Computed values

HfZrO4 in No. 115 by r²SCAN => effective mass of electrons 0.89 m_e
PbTiO3 in No. 38, cell parameters taken from PbZrO3 by GGA-PBE => effective mass of electrons 1.43 m_e
GeSe2 in No. 122 by GGA-PBE (remark: doubtful) => effective mass of electrons 0.83 m_e
InAl2N3 in No. 8, biaxial ε∥ = -1.6%, (100) plane by GGA-PBE => effective mass of electrons 0.23 m_e
GeWO5 in I4mm by r²SCAN (remark: doubtful) => effective mass of electrons 1.13 m_e
Ge2SiN4 in No. 9 by r²SCAN => effective mass of electrons 0.30 m_e
CsCu2Br3 in No. 63, uniaxial strain ε = +0.5% along [010] by GLLB-SC => effective mass of electrons 0.40 m_e
rhombohedral BiAlO3 in R3c, +2.4% uniaxial strain along [0001], other dimensions held by PW91 => effective mass of electrons 0.42 m_e
GaB5N4P2 in No. 38, 4.5 GPa by PBE+D3(BJ) => effective mass of electrons 0.19 m_e
Sc2InAlO6 in P-6m2 by GGA-PBEsol => effective mass of electrons 0.55 m_e
ScAlN2 in No. 166 by GGA-PBE => effective mass of electrons 0.37 m_e
Zn2InAl3O8 in No. 8 by PBE+D3(BJ) => effective mass of electrons 0.28 m_e
Ag2InGaO4 in No. 10 by GGA-PBEsol => effective mass of electrons 0.31 m_e
TiSiN2O in No. 9, 4 GPa by r²SCAN (remark: doubtful) => effective mass of electrons 3.26 m_e
LaYTa2O8 in P2 by vdW-DF-cx => effective mass of electrons 1.76 m_e
LaSbSc2O6 in No. 155 by GGA-PBEsol => effective mass of electrons 0.45 m_e
La2ScAlO6 in No. 187 by AM05 => effective mass of electrons 1.02 m_e
LiNbO3-type MgSiO3, biaxial ε∥ = +2.4%, (0001) plane by GGA-PBE => effective mass of electrons 0.40 m_e
vacancy-ordered double perovskite Cs2TeCl6 in Fm-3m, +2% biaxial strain in the (001) plane by GGA-PBEsol => effective mass of electrons 0.64 m_e
GaAlSb2 in No. 8 by DFT-LDA => effective mass of electrons 0.07 m_e
Pb2ScNbO6 in P4/mmm by vdW-DF-cx (remark: doubtful) => effective mass of electrons 0.42 m_e
WMoS4 in No. 51, 3 GPa by r2SCAN+rVV10 => effective mass of electrons 0.58 m_e
cubic perovskite LaAlO3, biaxial ε∥ = +2.4%, (111) plane by GGA-PBEsol => effective mass of electrons 0.54 m_e
HfZrGe2O8 in No. 3, applied [010]–[001] shear of +2.25% by r²SCAN => effective mass of electrons 0.50 m_e